Computed values

Au substituted at the Ti position in non-crystalline Ti₄₂Si₈N₅₀, mean of the per-site values | PBEsol on r²SCAN geometries (remark: not checked against measurements; a learned potential made the glass) | substitution energy relative to bulk Au and bulk Ti 3.87 eV
Rh on Nb's site in amorphous Ni60Nb40, mean over sites | PBEsol on r²SCAN geometries (remark: not checked against measurements; a learned potential made the glass; only 2 sites gave a value) | substitution energy relative to bulk Rh and bulk Nb -0.30 eV
bromine replacing one host atom in the outermost plane of the tungsten (110) surface, optimized geometry has Br off its nominal site | r²SCAN+rVV10 on rescaled rev-vdW-DF2 geometries (remark: the same calculation in rev-vdW-DF2 missed its lab check on pure metals) | substitution energy of Br for W (Br referenced to gas-phase HBr minus ½ H₂, W to solid W) -0.90 eV | solute segregation energy (zero at the corresponding site 4.4 Å deep, negative where this site is more stable) -6.37 eV
Rh(111) with one Rh atom 4.3 Å below the surface replaced by Ti | rev-vdW-DF2 (remark: this method missed its lab check on pure metals) | substitutional formation energy E_form (Ti supplied by solid titanium, Rh removed to solid rhodium) -2.39 eV
RuAl(100) slab with one Ge atom substituted at the Ru site 4.3 Å below its Al-terminated surface | rev-vdW-DF2 (remark: this method missed its lab check on pure metals) | substitutional formation energy E_form (Ge supplied by solid germanium, Ru removed to solid ruthenium) 0.89 eV
substitutional Ga on the Rh site 0.5 Å below the Si-terminated (011) surface of MnP-type RhSi, indexed with b < a < c, Ga off-site after relaxation | r²SCAN+rVV10 on rescaled rev-vdW-DF2 geometries (remark: the same calculation in rev-vdW-DF2 missed its lab check on pure metals) | reaction energy of Ga-for-Rh substitution by GaH₃ gas, with 3/2 H₂(g) and solid Rh as by-products 0.06 eV
Ir substituted at the W position in non-crystalline Ru₄₆W₂₈N₂₆, mean of the per-site values | DFT-r2SCAN (remark: not checked against measurements; a learned potential made the glass; only 2 sites gave a value) | substitution energy relative to bulk Ir and bulk W 1.15 eV
Ir substituting for one Ti atom at a depth of 1.0 Å in Si-terminated C54 TiSi₂(111), unit cell with a < b < c | RPBE on rescaled rev-vdW-DF2 geometries (remark: the same calculation in rev-vdW-DF2 missed its lab check on pure metals; the clean surface is partly reconstructed) | substitutional formation energy E_form (Ir supplied by solid iridium, Ti removed to solid titanium) -0.19 eV | solute segregation energy (zero at the corresponding site 4.7 Å deep, negative where this site is more stable) -1.09 eV
As in place of one Si atom 1.5 Å below the Si-terminated CoSi2(111) surface | rev-vdW-DF2 (remark: this method missed its lab check on pure metals; the thin clean slab is slightly more stable with its upper planes slid) | reaction energy of As-for-Si substitution by AsH₃ gas, with 3/2 H₂(g) and solid Si as by-products -0.10 eV | solute segregation energy (zero at the corresponding site 6.1 Å deep, negative where this site is more stable) -0.05 eV
Cl in place of one Ir atom 3.5 Å below the Si-terminated IrSi(011) surface, axes b < a < c, Cl relaxes off the site | RPBE on rescaled rev-vdW-DF2 geometries (remark: the same calculation in rev-vdW-DF2 missed its lab check on pure metals; a whole plane shifted sideways, so it may depend on the slab's size) | substitution energy of Cl for Ir (Cl referenced to gas-phase HCl minus ½ H₂, Ir to solid Ir) 4.11 eV
Si-terminated (112) slab of tetragonal WSi₂ with Ge substituted at one Si site 0.5 Å below the surface | BEEF-vdW on rescaled rev-vdW-DF2 geometries (remark: the same calculation in rev-vdW-DF2 missed its lab check on pure metals) | substitutional formation energy E_form (Ge supplied by solid germanium, Si removed to solid silicon) 0.07 eV | solute segregation energy (zero at the corresponding site 4.4 Å deep, negative where this site is more stable) -0.70 eV
substitutional Sb at the Rh site 4.3 Å below the Al/Rh-terminated RhAl(110) surface | rev-vdW-DF2 (remark: this method missed its lab check on pure metals) | reaction energy of Sb-for-Rh substitution by SbH₃ gas, with 3/2 H₂(g) and solid Rh as by-products 3.54 eV
Ga in place of one Zr atom 4.3 Å below the Si-terminated ZrSi2(021) surface, axes c < a < b | BEEF-vdW on rescaled rev-vdW-DF2 geometries (remark: the same calculation in rev-vdW-DF2 missed its lab check on pure metals) | reaction energy of Ga-for-Zr substitution by GaH₃ gas, with 3/2 H₂(g) and solid Zr as by-products 3.28 eV
Al-terminated Al₃Ti(110) surface with one Al atom at 5.4 Å depth replaced by Ag | RPBE on rescaled rev-vdW-DF2 geometries (remark: the same calculation in rev-vdW-DF2 missed its lab check on pure metals) | substitutional formation energy E_form (Ag supplied by solid silver, Al removed to solid aluminum) 1.03 eV
Mg_Co defect at a site 4.0 Å under the (0001) surface of ferromagnetically ordered Co | RPBE on rescaled rev-vdW-DF2 geometries (remark: the same calculation in rev-vdW-DF2 missed its lab check on pure metals) | E_sub (Mg from Mg(s), Co to FM Co(s)) 0.74 eV
Re substituted at the Ru position in non-crystalline Ru₅₀Ta₅₀, mean of the per-site values | DFT-r2SCAN (remark: not checked against measurements; a learned potential made the glass; only 2 sites gave a value) | substitution energy relative to bulk Re and bulk Ru 0.39 eV
substitutional Br at the Si site 3.0 Å below the Co/Si-terminated CoSi(100) surface | rev-vdW-DF2 (remark: this method missed its lab check on pure metals; the clean slab may be magnetic) | substitution energy of Br for Si (Br referenced to gas-phase HBr minus ½ H₂, Si to solid Si) 4.64 eV
arsenic replacing one host atom in the outermost plane of the niobium (110) surface | r²SCAN+rVV10 on rescaled rev-vdW-DF2 geometries (remark: the same calculation in rev-vdW-DF2 missed its lab check on pure metals) | reaction energy of As-for-Nb substitution by AsH₃ gas, with 3/2 H₂(g) and solid Nb as by-products -2.84 eV | solute segregation energy (zero at the corresponding site 4.6 Å deep, negative where this site is more stable) -0.87 eV
nitrogen replacing one host atom in the outermost plane of the molybdenum (110) surface, optimized geometry has N off its nominal site | r²SCAN+rVV10 on rescaled rev-vdW-DF2 geometries (remark: the same calculation in rev-vdW-DF2 missed its lab check on pure metals; metastable, as the impurity lies lower away from the site) | reaction energy of N-for-Mo substitution by NH₃ gas, with 3/2 H₂(g) and solid Mo as by-products 0.58 eV | solute segregation energy (zero at the corresponding site 4.4 Å deep, negative where this site is more stable) -2.02 eV
Cu(111) with one Cu atom 2.1 Å below the surface replaced by Ge | BEEF-vdW on rescaled rev-vdW-DF2 geometries (remark: the same calculation in rev-vdW-DF2 missed its lab check on pure metals) | substitutional formation energy E_form (Ge supplied by solid germanium, Cu removed to solid copper) 0.12 eV | solute segregation energy (zero at the corresponding site 4.1 Å deep, negative where this site is more stable) 0.07 eV
In substituted at the Ta position in non-crystalline TaN, mean of the per-site values | RPBE on r²SCAN geometries (remark: not checked against measurements; a learned potential made the glass) | substitution energy relative to bulk In and bulk Ta 3.21 eV
ScSi(010) slab with one B atom substituted at the Si site 0.4 Å below its Sc-terminated surface, axes c < a < b | r²SCAN+rVV10 on rescaled rev-vdW-DF2 geometries (remark: the same calculation in rev-vdW-DF2 missed its lab check on pure metals; run without spin, though it may be magnetic) | reaction energy of B-for-Si substitution by BH₃ gas, with 3/2 H₂(g) and solid Si as by-products -0.10 eV
copper replacing one molybdenum atom 2.3 Å below the tetragonal MoSi₂(110) surface terminated by molybdenum and silicon | RPBE on rescaled rev-vdW-DF2 geometries (remark: the same calculation in rev-vdW-DF2 missed its lab check on pure metals) | substitutional formation energy E_form (Cu supplied by solid copper, Mo removed to solid molybdenum) 2.94 eV | solute segregation energy (zero at the corresponding site 4.6 Å deep, negative where this site is more stable) -0.17 eV
substitutional Ag at a top-layer Si site of Ni/Si-terminated NiSi(111), b < a < c setting | BEEF-vdW on rescaled rev-vdW-DF2 geometries (remark: the same calculation in rev-vdW-DF2 missed its lab check on pure metals) | substitutional formation energy E_form (Ag supplied by solid silver, Si removed to solid silicon) 0.59 eV | solute segregation energy (zero at the corresponding site 4.9 Å deep, negative where this site is more stable) -1.25 eV